Yb2ZnS4 (Pnma): theory against experiment

### Band gap
| source | value | notes |
|---|---|---|
| r2SCAN meta-GGA | 0.00 eV | calculated |
| HSE06 hybrid DFT | 1.79 eV | calculated |
| measured | 2.5 eV | olivine type |